Calculated properties

We ran DFT (r2SCAN) on F substituting for O (4-fold site) in CaCu2O3 (Pmmn) (1 in 24) and found that its substitution energy is -0.83 eV.
We ran DFT (r2SCAN) on neutral interstitial Ga in GaAl2P2Sb (Cm) (54-atom simulation cell, with respect to the elemental phases) (remark: doubtful) and found that its formation energy is 3.04 eV.
We ran r2SCAN+rVV10 on the (10-10) Mg3Rh2NiIn3 surface (P-62m) (d_slab = 13.1 Å) and found that its work function is 4.19 eV.
We ran hybrid DFT (HSE06) on the (100) NaCa3Bi2H surface (Immm) (d_slab = 6.9 Å) and found that its calculated band gap is 0.00 eV.
When the (001) surface of V6W5Mo (Immm) (6.4 Å film) is calculated with hybrid DFT (HSE06) (remark: doubtful: it includes the strain energy of another functional's geometry), the surface energy is 3.41 J/m².
We ran DFT (r2SCAN) on Pt4Cd3Al (Fmmm) and found that its density of states within about 0.4 eV of the Fermi level is 0.243 states/eV per atom.
We ran DFT (PBEsol) on the (110) Ti4Fe surface (I4/m) (d_slab = 15.0 Å) and found that its work function is 3.85 eV.
When the (100) CoPt3 surface (I4/mmm) (d_slab = 5.7 Å) is calculated with hybrid DFT (HSE06), the density of states within about 0.2 eV of the Fermi level is 0.434 states/eV per atom and the largest spin moment on one atom is 2.663 μB.
We ran DFT (LDA) on CoNiMn2 (P4/mmm) (remark: doubtful: it includes the strain energy of another functional's geometry) and found that its energy of mixing from NiMn and CoMn in the Pm-3m structure is 19.03 meV/atom.
When a neutral Ti-on-Ta antisite (6-fold site) in Ti3Ta3Si4 (C2) (30-atom cell) is calculated with DFT (r2SCAN), the density of states within about 0.4 eV of the Fermi level is 0.371 states/eV per atom.
We ran DFT (PBEsol) on Sn substituting for Pb (site 1 of 3) in Pb6S2Se3Te (P-3m1) (1 in 24) and found that its calculated gap between filled and empty levels is 0.126 eV.
When the (110) surface of Sc3Ir2Zn (P4/mmm) (9.0 Å film) is calculated with SG4 (remark: doubtful), the density of states within about 0.2 eV of the Fermi level is 0.725 states/eV per atom.
We ran BEEF-vdW on Ta replacing Nb in NbMoB2 (Amm2) (1-in-7 replacement) and found that its density of states within about 0.4 eV of the Fermi level is 0.384 states/eV per atom.
When the (10-10) Sc3Pt4In surface (R-3m) (d_slab = 6.6 Å) is calculated with HSE12s (remark: doubtful: it includes the strain energy of another functional's geometry), the surface energy is 1.44 J/m².
We ran BEEF-vdW on CoPtNi3Al3 (P4mm) (remark: doubtful: it includes the strain energy of another functional's geometry) and found that its formation energy is -0.51 eV per atom.
We ran DFT (r2SCAN) on the (110) Cs2TcBr6 surface (Fm-3m) (d_slab = 3.7 Å) and found that its work function is 5.37 eV.
We ran hybrid DFT (HSE06) on the (110) surface of La3AuZn2 (P4/mmm) (5.3 Å film) (remark: doubtful: it includes the strain energy of another functional's geometry) and found that its surface energy is 0.88 J/m².
When a (001)-oriented surface of MgV2O6 (magnesium metavanadate) (C2/c) (d_slab = 10.8 Å) is calculated with DFT (r2SCAN), the surface energy is 0.91 J/m².
When Y5Ag (P4/mmm) is calculated with MS-PBEl, the calculated band gap is 0.00 eV.
We ran hybrid DFT (HSE06) on Co5Cu2Al7 (P4/mmm) and found that its density of states within about 0.4 eV of the Fermi level is 0.241 states/eV per atom, its shear modulus (Hill average) is 114.9 GPa, its Young's modulus (Hill average) is 281.8 GPa, its elastic constant C11 is 325.0 GPa, its elastic constant C12 is 103.1 GPa and its elastic constant C13 is 116.8 GPa.
We ran DFT (r2SCAN) on HfPd2Cu (Pmmn) and found that its lattice constant a is 4.566 Å, its lattice constant b is 5.555 Å, its lattice constant c is 4.824 Å, its density is 12.35 g/cm³, its mean distance to the nearest neighbour is 2.718 Å and its shortest distance between two atoms is 2.714 Å.
We ran hybrid DFT (HSE06) on Mg replacing Ge in BGO (bismuth orthogermanate) (1-in-6 replacement) (remark: doubtful: it includes the strain energy of another functional's geometry) and found that its substitution energy is 3.19 eV.
When a neutral P vacancy (next to 3 Ga and 1 In) in InGaP2 (P3m1) (36-atom cell) is calculated with DFT (PBEsol) (remark: doubtful), the calculated widest gap near the Fermi level is 0.248 eV. Experiment gives undoped Ga0.5In0.5P (alloy, F-43m) a band gap of 1.9 eV (298 K, direct, disordered, lattice-matched to GaAs, spectroscopic ellipsometry).
When Ga6Al9As2P10Sb3 (P1) (widely separated impurity pair) is calculated with DFT (r2SCAN) (remark: doubtful: the reference from which the result counts may be unsound), the interaction energy of the pair (negative for attraction) is 0.023 eV.
We ran r2SCAN+D3(BJ)-ATM+SOC on the (101) surface of ZrTa2Si2 (P4/mbm) (9.3 Å film) and found that its density of states within about 0.2 eV of the Fermi level is 0.552 states/eV per atom.
When a neutral Bi-on-Te antisite (3-fold site) in a sheet of Bi2Sb2Se3Te3 (20-atom cell, from the pure elements) is calculated with DFT (r2SCAN) (remark: doubtful: the cells may differ in a second way, such as a distortion that only some of them made, so their differences needn't come from the stated change), the formation energy is 1.03 eV.
We ran r2SCAN+SOC on a neutral Hf vacancy in Hf2Nb2VC5 (R-3m) (40-atom cell) and found that its density of states within about 0.4 eV of the Fermi level is 0.299 states/eV per atom.
We ran hybrid DFT (HSE06) on a (010) film of TiMo3 (about 9 Å thick ({110} on the underlying cubic axes), with Ta for the outermost Ti) and found that its work function is 4.68 eV.
We ran DFT (PBEsol) on a neutral vacant Pt site (site 4 of 7) in Fe3Pt13 (Amm2) (supercell size: 32 atoms, chemical potential limit: Fe-rich) and found that its formation energy is 1.07 eV.
When Lu2GeTe (I-42d) is calculated with hybrid DFT (HSE06), the calculated band gap is 0.94 eV.
When full-Heusler HfNi2Sn (Fm-3m) is calculated with HISS, the calculated band gap is 0.00 eV. In experiments on it, the band gap is 0 eV (Heusler, a metal, no gap).
When the (110) HfMnIrRh surface (F-43m) (d_slab = 6.6 Å) is calculated with DFT (r2SCAN) (remark: doubtful: it includes the strain energy of another functional's geometry), the surface energy is 2.08 J/m².